DFT results

PbSnSTe (space group P4/mmm) was studied in optB88-vdW, where its modulus of rigidity (Hill average) equals 26.05 GPa, its Hill-averaged Young's modulus equals 64.96 GPa, its c11 equals 75.81 GPa, its c12 equals 41.93 GPa, its c13 equals 9.12 GPa and its c33 equals 113.4 GPa.